Formula & Symmetry & Case & Functional & Remark & Result \\
\hline
wurtzite ZnO & P63mc & interstitial Na, in the growth that favours it most & r2SCAN with HSE06 band edges & - & defect formation energy E^f for a mid-gap Fermi level 0.51 eV \\
Sr6MnIn(BO3)6 & P-1 & - & r2SCAN+U & - & calculated electronic band gap 1.46 eV \\
K₃AlP₂ & P-1 & interstitial P & HSE06 hybrid DFT & further charges may be stable & (0/-) thermodynamic transition level above the valence band edge 0.53 eV; (0/-) thermodynamic transition level below the conduction band edge 0.88 eV \\
CaZn(CO3)2 & R-3 & N on O's site, in the growth that favours it most & r2SCAN with HSE06 band edges & further charges may be stable & defect formation energy E^f for a mid-gap Fermi level 2.73 eV \\
BaTe & P63/mmc & O on Te's site & HSE06 hybrid DFT & - & (2+/0) thermodynamic transition level above the valence band edge 0.27 eV; (2+/0) thermodynamic transition level below the conduction band edge 1.74 eV \\
MgCu2-type NdPt₂ & - & (1 1 1) face, half a layer of Pt termination above Nd & r2SCAN meta-GGA & - & work function Φ 3.33 eV \\
Ca2NiN2 & I4/mmm & (110) surface, ending in Ca2NiN2 over Ca2NiN2 & r2SCAN meta-GGA & - & atom-projected moment m of the Ni atoms closest to the surface 1.11 μB \\
Gd₂RuB₆ & Pbam & (0 4 1) face, B termination above 2 B & r2SCAN meta-GGA & - & perpendicular relaxation of the outermost boron atoms away from the slab's central plane -0.25 Å \\
Mg3ZnO4 & P-43m & self-trapped electron & r2SCAN meta-GGA & no self-trapped carrier was found & self-trapping energy 0.00 eV \\
manganese fluorosilicate & R-3 & (0001) face, half a layer of Mn termination above 3 F & r2SCAN+U & - & depth of empty surface states below the conduction band minimum 0.17 eV; mean in-plane tensile surface stress -0.5 N/m \\
hafnon (hafnium silicate) & - & substitutional P on the Si site paired with substitutional P on the Si site & r2SCAN meta-GGA & some electrons of P_Si–P_Si(-4) may be the host's own; P_Si–P_Si(-4) may not be converged; some electrons of P_Si(-3) may be the host's own & pairing energy (isolated defects minus complex) for P_{Si}³⁻ + P_{Si}⁻ → (P_{Si}–P_{Si})⁴⁻ -0.19 eV \\
MgZnRhO4 & Imma & (011) surface, ending in Zn over 3 O & r2SCAN meta-GGA & - & work function Φ 6.30 eV \\
SmPt2Si2 & P4/nmm & (001) surface, ending in Sm over Pt & r2SCAN meta-GGA & - & work function Φ 2.74 eV \\
Ag₂GaAlO₄ & P-3m1 & O vacancy defect, site 2d at 1/3 2/3 0.08, in equilibrium with the phases into which the crystal would decompose & r2SCAN with HSE06 band edges & further charges may be stable & E_f(q = +2, EF = E_VBM) 0.87 eV; E_f(q = +1, EF = E_VBM) 1.90 eV; E_f(q = 0, EF = E_VBM) 3.25 eV \\
BiInO3 & Pna21 & N on O's site, site 4a at 0.05 0.61 0.46 & r2SCAN with HSE06 band edges & further charges may be stable & (0/-) thermodynamic transition level above the valence band edge 1.14 eV; (0/-) thermodynamic transition level below the conduction band edge 3.04 eV \\
cubic scandium oxide & Ia-3 & substitutional N on the O site, in the growth that favours it most & r2SCAN with HSE06 band edges & further charges may be stable & E_f(q = +3, EF = E_VBM) -1.88 eV; E_f(q = +2, EF = E_VBM) -0.88 eV; E_f(q = +1, EF = E_VBM) 0.80 eV; E_f(q = 0, EF = E_VBM) 2.39 eV; E_f(q = -1, EF = E_VBM) 4.54 eV \\